HISS + one-dimensional multiphonon theory with HSE06 coupling run on 3C-silicon carbide, interstitial nitrogen, overall spin moment 1 μB when the defect charge is +2, 0 μB when it is +1 (remark: the spin is unsure; other routes probably dominate; such values missed their lab check badly, and real capture can be far faster) finished: direct multiphonon capture cross-section at 300 K (electron capture at charge +2) = 2.1e-24 cm², direct multiphonon capture cross-section at 300 K (hole capture at charge +1) = 2.3e-19 cm²